Computed values

Task: estimate the r2SCAN result for Rh₃NbY₂ in R3̄m, No. 166.
Answer: resistivity times mean free path along worst axis 13.4 ×10⁻¹⁶ Ω m²

Q: What does r2SCAN give for Ti₅SiSb₂ in I4/mcm, No. 140?
A: The resistivity times mean free path along worst axis is 28.7 ×10⁻¹⁶ Ω m².

Q: What does r2SCAN give for In₂CuNi₃Hf₂ in P3m1, No. 156?
A: The resistivity times mean free path along worst axis is 40.5 ×10⁻¹⁶ Ω m².

Task: estimate the r²SCAN+rVV10 result for Ca2LaCBi in P4/mmm.
Answer: resistivity times mean free path along worst axis 55.7 ×10⁻¹⁶ Ω m²

Task: estimate the r2SCAN result for Pd₂Ni₂Fe₃ in Cmmm, No. 65.
Answer: resistivity times mean free path along worst axis 18.6 ×10⁻¹⁶ Ω m² and spin polarisation of current 52 %

Q: What does r2SCAN give for Pd2GaBi in Pmmn?
A: The resistivity times mean free path along worst axis is 16.2 ×10⁻¹⁶ Ω m².

Q: What does r2SCAN give for Ti₂Zr₃Sc in P6̄2m, No. 189?
A: The resistivity times mean free path along worst axis is 32.8 ×10⁻¹⁶ Ω m².

Q: What does r2SCAN give for Bi₃Au₈Sr in P3m1, No. 156?
A: The resistivity times mean free path along worst axis is 48.2 ×10⁻¹⁶ Ω m².

Q: What does r2SCAN give for Sc₅As₄Te in Immm, No. 71?
A: The resistivity times mean free path along worst axis is 48.1 ×10⁻¹⁶ Ω m².

Task: estimate the r2SCAN result for CaPdAuSi2 in I-4m2.
Answer: resistivity times mean free path along worst axis 13.7 ×10⁻¹⁶ Ω m²

Q: What does r2SCAN give for Zn2GaAl9 in P4/mmm?
A: The resistivity times mean free path along worst axis is 7.03 ×10⁻¹⁶ Ω m².

Q: What does r2SCAN give for Ga₃Zr₄Hf₂C₃ in C2/c, No. 15?
A: The resistivity times mean free path along worst axis is 71.5 ×10⁻¹⁶ Ω m².